DFT results

Hf6PdGa2(10-10) surface (P-62m), film thickness 20.2 Å | LDA | vacuum work function: 3.83 eV
Sr2AlGeBi (P21/m) | PBEsol | average volume per atom: 31.1 Å3/atom
stannite Cu2HgSiTe4, substitutional Sn impurity at the Cu site (Sn(Cu)), 1 in every 8 substituted | HSE06 (remark: doubtful: it includes the strain energy of another functional's geometry) | ΔE_sub: 2.25 eV
Sc5Ti3N8 (R-3m), substitutional Ta impurity at the Sc site (Ta(Sc)) (site 3 of 3), 1 in every 10 substituted | rMS-RPBEl | near-Fermi-level density of states (DOS, window half-width ≈ 0.4 eV): 0.277 states/eV per atom
NbRh(110) surface (P21/m), film thickness 9.5 Å | HSE06 | vacuum work function: 4.25 eV
TaNb2MoS8 (Pmm2), neutral vacancy on the S sublattice (V(S)) (site 2 of 4), 24-atom supercell, referenced to the pure elements | r2SCAN+D3(BJ) | formation energy: 2.63 eV
ScPdIn5 (P4/mmm) | HSEsol | near-Fermi-level density of states (DOS, window half-width ≈ 0.4 eV): 0.335 states/eV per atom
MgPd2As(001) surface (Pnma), film thickness 14.0 Å | r2SCAN | near-Fermi-level density of states (DOS, window half-width ≈ 0.2 eV): 0.406 states/eV per atom
Nb2CuAl3(10-10) surface (P63/mmc), film thickness 8.8 Å | r2SCAN+rVV10 | surface formation energy: 2.47 J/m2
Ta2Ru5Co (P4/mmm), neutral vacancy on the Ta sublattice (V(Ta)) (next to 4 Co and 8 Ru), 32-atom simulation cell | r2SCAN | average displacement of first-nearest-neighbor atoms away from the defect site: -0.088 angstrom | maximum host-atom displacement: 0.106 angstrom
Hf2ZrAgN (P4/mmm), neutral B interstitial defect (B(i)), 30-atom simulation cell | r2SCAN | near-Fermi-level density of states (DOS, window half-width ≈ 0.4 eV): 0.441 states/eV per atom
Cr2TiW2N5 (P3m1), neutral W vacancy (site 1 of 2), 40-atom cell, from the pure elements | MACE-MPA-0 (machine-learned potential) | formation energy: 0.68 eV
CuIn5S4Se4 (P-42m), neutral vacancy on the In sublattice (V(In)) (next to 4 Se), 28-atom supercell, referenced to the pure elements | PBEsol (remark: doubtful) | formation energy: 3.18 eV
Hf5Si4 (P63/mcm) | rev-vdW-DF2 (remark: doubtful: it includes the strain energy of another functional's geometry) | formation energy per atom: -0.75 eV atom⁻¹
Rb3MoSe4 (I-43m) | TM | total magnetic moment per atom: 0.12 Bohr magnetons per atom
PdAu2Ag5 (Pbam), substitutional Ni impurity at the Ag site (Ni(Ag)) (site 1 of 3), 5% Ni doping | LDA | near-Fermi-level density of states (DOS, window half-width ≈ 0.4 eV): 0.351 states/eV per atom
BaMg3 (P63/mmc), (10-11) surface, 8.2 Å film | LDA | vacuum work function: 3.07 eV
Sr3Mg2 (P4/mbm), Zr substituting for Sr (4-fold site), 1 in 18 | PET-OMat-S (machine-learned potential) | ΔE_sub: 2.12 eV
Cd2ZnS2Te (Cm) | HISS+SOC | calculated smallest direct gap: 1.736 eV
CuCdHgAlS4 (I-4) | SCAN | mh* (harmonic average over directions): 0.490 m₀
NbMo3(0001) surface (R-3m), film thickness 5.5 Å | r2SCAN | surface formation energy: 3.16 J/m2
Mg4RhNi (P4/mmm), (110) surface, 8.8 Å film | HSE06 (remark: doubtful) | vacuum work function: 3.96 eV
BaVF6 (R-3m) | HISS (remark: doubtful) | mh* (harmonic average over directions): 5.624 m₀
TiRu3P2(010) surface (Pmc21), film thickness 13.6 Å | vdW-DF3-opt2 (remark: doubtful: it includes the strain energy of another functional's geometry) | surface formation energy: 2.51 J/m2